* B1 ZnO: PBE+D3(BJ) (remark: doubtful) hole mass (harmonic mean over directions) 0.766 m_e [measured: ZnO (wurtzite, P63mc): hole mass = 0.59 m_e]